| crystal | symmetry | case | functional | triaxial modulus 3B (three times the bulk modulus) [GPa] |
|---|---|---|---|---|
| BAs | F-43m | in hydrostatic tension | DFT (r2SCAN) | 419 |